Calculated properties

The reaction OH* + BuSH → SBu* + H2O (BuSH = butanethiol) on amorphous SiO2 with 4.1 OH per nm² (1.45 nm² cell) was studied in ωB97M-V//r²SCAN+rVV10 with a CCSD(T) cluster correction (remark: r2SCAN+rVV10 missed its lab check on barriers; one patch of a glass that a learned potential made; the slab has a lower form), where its transition-state energy referenced to the reactants at infinite separation equals 0.90 eV.
Within optB88-vdW//r²SCAN+rVV10, the reaction Mo(MeCp)(CO)2(NO) → Mo(MeCp)(CO)(NO)* + CO (Mo(MeCp)(CO)2(NO) = dicarbonyl(methylcyclopentadienyl)(nitrosyl)molybdenum) at a full inhibitor layer of acetic acid (bound by AcOH + NH2* → C2H3O2* + NH3; 4.3 per nm²), less one molecule per cell, on a-Si3N4 with 4.3 NH2/nm² and 4.3 NH/nm² (in-plane cell area 1.16 nm²) (remark: not checked against measurements; its edge-sharing tetrahedra may be unusually reactive; one patch of a glass that a learned potential made; the slab has a lower form) is found to have a transition-state energy referenced to the reactants at infinite separation of 0.74 eV, an activation barrier from the adsorbed state of 1.73 eV, a shift of the transition-state energy by the inhibitor, inhibited less uninhibited surface, each at its best site of 0.48 eV, a reaction energy before product desorption, relative to the separated reactants of 0.29 eV and an energy of the separated products relative to the separated reactants of 0.50 eV.
Within rev-vdW-DF2//r²SCAN+rVV10, the reaction [C6H17N2Si]* + Ru(dmbd)(CO)3 → [C6H17N2Si]Ru(dmbd)(CO)2* + CO (Ru(dmbd)(CO)3 = tricarbonyl(2,3-dimethylbutadiene)ruthenium) at a full inhibitor layer of bis(dimethylamino)dimethylsilane (bound by SiMe2(NMe2)2 → SiC6H17N2* + ½ H2; 1.9 per nm²) on bare Ru(0001) (1.57 nm² cell) (remark: not checked against measurements; an unconfirmed saddle) is found to have a transition-state energy referenced to the reactants at infinite separation of 1.15 eV and an activation barrier from the adsorbed state of 1.60 eV.
The reaction HfI4 → HfI3* + I* on amorphous Al2O3 with 7.2 OH per nm² (1.11 nm² cell) was studied in optB88-vdW//r²SCAN+rVV10 (remark: r2SCAN+rVV10 missed its lab check on barriers; one patch of a glass that a learned potential made; other bonds change too; the slab has a lower form), where its transition-state energy referenced to the reactants at infinite separation equals -1.97 eV.
Within optB88-vdW//r²SCAN+rVV10, the reaction MoF6 → MoF5* + F* at a full inhibitor layer of butanethiol (bound by BuSH → C4H9* + S* + ½ H2; 2.7 per nm²), less one molecule per cell, on bare W(110) slab (in-plane cell area 1.48 nm²) (remark: not checked against measurements; from a constrained structure, not a true saddle) is found to have a transition-state energy referenced to the reactants at infinite separation of -3.20 eV and a shift of the transition-state energy by the inhibitor, inhibited less uninhibited surface, each at its best site of -0.49 eV.